Simulation summary

amorphous InGaZnO4 with a low mass density of 5.53 g cm⁻³, O atom (bonded to 4 In at 2.12 to 2.45 Å), non-defective cell, melt-quench realization 6 by HSE06 on r²SCAN geometries (remark: such values missed their lab check; a learned potential made the glass) -> quadrupole coupling C_Q of ¹⁷O 3.55 MHz
amorphous indium gallium zinc oxide with an atomic ratio of In:Ga:Zn = 5:1:3, O atom (neighbours In at 2.13 Å (which has 5 O), Zn at 2.14 Å (5 O), In at 2.19 Å (6 O), In at 2.41 Å (6 O); 3.87 Å from the defect) at interstitial H (charge -1; as H on metal; nearest metals In at 2.0 Å, In at 2.1 Å, In at 2.3 Å, Zn at 2.8 Å and Ga at 3.4 Å) by DFT (r2SCAN) (remark: such values missed their lab check; a learned potential made the glass; usually not the lowest form at this charge; the sign means little, as η is near 1) -> quadrupole coupling C_Q of ¹⁷O -1.15 MHz, field-gradient asymmetry η 0.91
amorphous indium gallium zinc oxide with an atomic ratio of In:Ga:Zn = 1:3:2, O atom (bonded to 1 In and 2 Ga at 1.87 to 2.20 Å), non-defective cell, melt-quench realization 1 by LAK on r²SCAN geometries (remark: such values missed their lab check; a learned potential made the glass) -> quadrupole coupling C_Q of ¹⁷O 4.63 MHz
amorphous indium gallium zinc oxide with an atomic ratio of In:Ga:Zn = 2:1:1, O atom (bonded to 2 In and 1 Ga at 1.85 to 2.07 Å), non-defective cell, melt-quench realization 1 by LAK on r²SCAN geometries (remark: such values missed their lab check; a learned potential made the glass) -> quadrupole coupling C_Q of ¹⁷O 4.36 MHz
amorphous indium gallium zinc oxide with an atomic ratio of In:Ga:Zn = 2:2:1, O atom (bonded to 1 In, 1 Ga and 1 Zn; 3.97 Å from the defect) at interstitial H (charge -1; as H on metal; nearest metals In at 2.0 Å, Ga at 2.1 Å, In at 2.2 Å, Ga at 2.6 Å and Ga at 3.0 Å) by HSE06 on r²SCAN geometries (remark: such values missed their lab check; a learned potential made the glass; usually not the lowest form at this charge) -> quadrupole coupling C_Q of ¹⁷O 4.87 MHz
amorphous indium gallium zinc oxide with an atomic ratio of In:Ga:Zn = 3:1:1, O atom (bonded to 3 In; 2.94 Å from the defect) at an O vacancy holding one H (charge +1; as H on metal; the missing O was bonded to 1 In and 3 Zn; nearest metals Zn at 2.0 Å, Zn at 2.1 Å, Zn at 2.4 Å, In at 2.5 Å and In at 3.0 Å) by LAK on r²SCAN geometries (remark: such values missed their lab check; a learned potential made the glass) -> quadrupole coupling C_Q of ¹⁷O 4.51 MHz
amorphous In-Zn oxide (In:Zn = 5:1), O atom (bonded to 4 In at 2.11 to 2.26 Å), defect-free, quenched sample 2 by r²SCAN with semicore states (remark: such values missed their lab check; a learned potential made the glass; the sign means little, as η is near 1) -> quadrupole coupling C_Q of ¹⁷O -2.30 MHz